Q: What does r²SCAN+rVV10 give for a sheet of Ti3Te2 in I4/mmm (2 layers)?
A: The computed band gap is 0.00 eV.

Task: estimate the HSE06 result for a neutral vacancy on the strontium sublattice in Ni4Sr3Ge4 in No. 217 (cell size N_atoms = 33).
Answer: density of states within about 0.4 eV of the Fermi level 0.468 states/eV per atom

Q: What does PBEsol give for IrGaGe2 in Cmcm?
A: The lowest optical phonon at the zone centre (negative if imaginary) is 60.04 cm⁻¹.

Q: What does MVS give for a germanium dopant on an indium site (9-fold site) in In3La5O in No. 69 (1-in-12 replacement) (remark: doubtful: the average over energy may be far from the value at the Fermi level itself, and can even change the other way)?
A: The density of states within about 0.4 eV of the Fermi level is 0.717 states/eV per atom.